{"compound": "hexagonal NTa", "space_group": "P-6m2", "system": "Fe solute, rich limits from the elemental reference phases or the onset of spontaneous vacancy formation, neglecting secondary compound phases", "method": "DFT-r2SCAN", "remark": "this method missed its lab check; may not be converged with the cell's size; this route is in doubt", "Ta-rich equilibrium activation enthalpy of diffusion via V_N, with its most stable site as the zero of energy [eV]": 8.57, "activation energy for N-vacancy-mediated diffusion at equilibrium under N-rich conditions, referenced to the most stable site [eV]": 16.53}